{"compound": "α-cristobalite SiO2(101) surface with 4.9 single silanol groups/nm²", "system": "reaction O-P(NMe2)2* + H2O → O-P(NMe2)(OH)* + HNMe2 (co-reactant's ligand exchange; following O-H* + P(NMe2)3 → O-P(NMe2)2* + HNMe2; the grafted P is bonded to one O of the surface), 1.63 nm² supercell", "method": "transition-state theory on rev-vdW-DF2//r²SCAN+rVV10", "remark": "r2SCAN+rVV10 missed its lab check on barriers; a higher saddle may lie on the way; a lower path may exist", "log_10 k(300 °C) for barrier crossing by the adsorbed reactant (k in s⁻¹)": 0.7, "log_10 k(400 °C) for barrier crossing by the adsorbed reactant (k in s⁻¹)": 2.6}
{"compound": "Ge(100)-2×1 covered by SH and H (one each per dimer), same-side SH arrangement along the dimer row", "system": "reaction S-H* + SiH3(NiPr2) → S-SiH3* + HNiPr2 (first ligand exchange), 1.28 nm² surface cell", "method": "transition-state theory on HSE06-D3(BJ)//r²SCAN+rVV10", "remark": "r2SCAN+rVV10 missed its lab check on barriers", "base-10 logarithm of the rate constant (s⁻¹) at 100 °C, with the adsorbed state as the initial state": 7.5, "base-10 logarithm of the rate constant (s⁻¹) at 200 °C, with the adsorbed state as the initial state": 8.4, "base-10 logarithm of the rate constant (s⁻¹) at 300 °C, with the adsorbed state as the initial state": 9.1, "base-10 logarithm of the rate constant (s⁻¹) at 400 °C, with the adsorbed state as the initial state": 9.5}
{"compound": "β-Si3N4(0001) functionalized with 6.0 NH2 and 6.0 NH per square nanometer", "system": "reaction Ga-N-H* + Ti(NMe2)4 → Ga-N-Ti(NMe2)3* + HNMe2 (next cycle's ligand exchange; following N-H* + GaMe3 → N-GaMe2* + CH4 and then N-GaMe2* + NH3 → N-GaMe(NH2)* + CH4 and then N-GaMe(NH2)* + NH3 → N-Ga(NH2)2* + CH4; the grafted Ga is bonded to one N and one NH2 of the surface), 1.50 nm² supercell", "method": "transition-state theory on rev-vdW-DF2//r²SCAN+rVV10", "remark": "r2SCAN+rVV10 missed its lab check on barriers", "log_10 k(100 °C) for barrier crossing by the adsorbed reactant (k in s⁻¹)": 4.4, "log_10 k(200 °C) for barrier crossing by the adsorbed reactant (k in s⁻¹)": 6.2, "log_10 k(300 °C) for barrier crossing by the adsorbed reactant (k in s⁻¹)": 7.3, "log_10 k(400 °C) for barrier crossing by the adsorbed reactant (k in s⁻¹)": 8.2}